First-principles data

formula & space group & case & theory & remark & ¹¹B isotropic HFCC [MHz] & A_dip(¹¹B) (A∥ = A_iso + 2A_dip) [MHz] & ¹¹B quadrupolar coupling constant CQ [MHz] & spin-up minus spin-down electron count in the atom's Voronoi cell [electrons] \\
\hline
BN & F-43m & O on N's site next to S on N's site, charge +1, spin 1/2, about Cs symmetry, nucleus: B with 2 N at 1.47 Å and 1 S at 1.70 Å, with the most spin & PBEsol on HSE06 geometries & this charge is never the stable one & 35.7 & 30.7 & -1.11 & 0.357 \\